{"compound": "Al2AsGa2In2Sb5", "space_group": "Pm", "method": "r2SCAN", "mixing energy relative to InGaAlAs3 and InGaAlSb3 in the Pm structure [meV atom⁻¹]": 22.49}
{"compound": "AlAs2GaInSb", "space_group": "Pm", "method": "PBEsol", "mixing energy relative to InGaAlAs3 and InGaAlSb3 in the Pm structure [meV atom⁻¹]": 27.94}